Calculated properties

We ran DFT (PBEsol) on the sodium iron oxide Na₄FeO₃ in Cc and found that its largest single-site spin moment (m_max) is 3.121 μ_B. When an Ag-for-Mn substitution (Ag_Mn) in Heusler MnCo₂Ge (1 in 8) is calculated with DFT (PBEsol), the mean density of states in a window of roughly ±0.4 eV centred on E_F is 0.535 states/eV per atom, the spin polarization near the Fermi level is 38.16 %, the total spin moment m_s of the cell is 34.18 μ_B and the largest single-site spin moment (m_max) is 2.965 μ_B. When a Be-for-Pd substitution (Be_Pd) (site 2 of 2) in D022 Pd₃In (1 in 24) is calculated with TM (remark: doubtful: it includes the strain energy of another functional's geometry), the substitution energy E_sub is 0.7 eV. We ran DFT (PBEsol) on the palladium cobalt antimonide PdCoSb₄ in P2₁/c and found that its ΔE_f is -0.3 eV per atom. When a neutral H interstitial in Ba2CoGe2O7 in P-421m (24-atom cell) is calculated with r2SCAN+rVV10, the total spin moment m_s of the cell is 5 μ_B and the largest single-site spin moment (m_max) is 2.531 μ_B. When intermetallic ZrPtZn₂ in F4̄3m is calculated with hybrid DFT (HSE06) (remark: doubtful: it includes the strain energy of another functional's geometry), the ΔE_f is -0.7 eV per atom. We ran DFT (PBEsol) on a neutral Se vacancy (next to 1 Ca, 3 Sc and 2 Y) in CaYSc2Se4 in P2/m (32-atom cell, from the pure elements) and found that its defect formation energy is 3.9 eV. In experiments on Al0.40In0.60N (alloy, P63mc), the optical gap is 2.3 eV (film, 298 K, apparent gap, high residual carrier concentration, optical transmittance). We ran DFT (r2SCAN) on a neutral Al vacancy (V_Al) in indium aluminum nitride In₃Al₂N₅ in I4̄m2 (50-atom cell) and found that its calculated largest energy gap near the Fermi level is 0.352 eV and its calculated energy gap between occupied and unoccupied states is 0.352 eV. When a neutral Cs vacancy (V_Cs) in cesium copper selenide CsCu₄Se₃ in P4/mmm (32-atom cell, from the pure elements) is calculated with DFT-LDA (remark: doubtful: it includes the strain energy of another functional's geometry), the defect formation energy is 2.4 eV. When a (110) film of intermetallic Sr₄Ca₃ (about 10 Å thick ({110} on the underlying cubic axes)) is calculated with BEEF-vdW, the work function φ is 2.7 eV. We ran hybrid DFT (HSE06) on MgSc5Ir4 in P4/mmm and found that its mean density of states in a window of roughly ±0.2 eV centred on E_F is 0.256 states/eV per atom. We ran PET-MAD-S 1.6+D3(BJ) (machine-learned potential) on a sheet of niobium tin sulfide Nb₂Sn₃S₁₀ in C2/m (1 layer) and found that its cleavage energy E_cl is 0.3 J/m^2. When a neutral Ga vacancy (V_Ga) (site 1 of 2) in indium gallium antimonide InGaSb₂ in C222 (36-atom cell) is calculated with MS-PBEl, the mean density of states in a window of roughly ±0.4 eV centred on E_F is 0.434 states/eV per atom. We ran WC on Sc2Co3Ge in P63/mmc and found that its mean density of states in a window of roughly ±0.4 eV centred on E_F is 1.082 states/eV per atom. When the half-Heusler YbPtSb(110) surface (6.9 Å film) is calculated with DFT (PBEsol), the work function φ is 3.8 eV. When a neutral Cu vacancy in CaCu4In8 in C2/m (26-atom cell) is calculated with DFT (PBEsol), the mean density of states in a window of roughly ±0.4 eV centred on E_F is 0.344 states/eV per atom. When a Pb-for-Mn substitution (Pb_Mn) in full-Heusler MnCo₂Al (12.5% Pb) is calculated with DFT (PBEsol), the mean density of states in a window of roughly ±0.4 eV centred on E_F is 0.639 states/eV per atom, the spin polarization near the Fermi level is 61.40 %, the total spin moment m_s of the cell is 29.05 μ_B and the largest single-site spin moment (m_max) is 2.761 μ_B. We ran N12 on a sheet of indium hafnium selenide In₂HfSe₃ in P2₁/m (1 layer) (remark: doubtful: it includes the strain energy of another functional's geometry) and found that its ΔE_f is -0.7 eV per atom. Measurements on RuSi (Pm-3m) find a = 2.9 Å (α, CsCl type). We ran DFT (r2SCAN) on B2 RuSi and found that its a is 2.912 Å. When AgAuS2 in C2/m is calculated with DFT (PBEsol), the K_0 is 46 GPa. When L12 Ni₃Sn in Pm3̄m is calculated with DFT (PBEsol), the mean density of states in a window of roughly ±0.2 eV centred on E_F is 0.700 states/eV per atom and the average v_F is 1.506 10⁵ m/s. When the intermetallic RhSn₄(001) surface in I4₁/acd (17.4 Å film) is calculated with vdW-DF3-opt2, the work function φ is 4.5 eV. When the (100) surface of Zr2ZnIn in I4/mmm (6.5 Å film) is calculated with DFT (PBEsol), the mean density of states in a window of roughly ±0.2 eV centred on E_F is 1.116 states/eV per atom. When a Ge-for-S substitution (Ge_S) in 3R beta-CuCNS (1 in 8) is calculated with DFT (r2SCAN), the a is 3.788 Å, the lattice parameter c is 16.52 Å, the mean dopant–nearest-neighbour distance is 1.937 Å and the atomic volume change ΔΩ/Ω_0 is 0.849 %.